crystal & symmetry & system & functional & remark & bond distance r_K–O (bond with the largest elongation, ε$_{tensile}$ = 15%) [Å] & bond distance r_K–O (bond with the largest elongation, ε$_{tensile}$ = 17.5%) [Å] & bond distance r_K–O (bond with the largest elongation, ε$_{tensile}$ = 20%) [Å] & bond distance r_K–O (bond with the largest elongation, ε$_{tensile}$ = 22.5%) [Å] & bond distance r_K–O (bond with the largest elongation, ε$_{tensile}$ = 25%) [Å] & bond distance r_K–O (bond with the largest elongation, ε$_{tensile}$ = 27.5%) [Å] \\
\hline
KTaO3 & Pm-3m & cubic perovskite structure, in tension along [111], other stresses relaxed & r2SCAN meta-GGA & run without spin, though a magnetic state lies lower at the highest stress; past the first instability in r2SCAN & 3.080 & 3.126 & 3.173 & 3.220 & 3.268 & 3.317 \\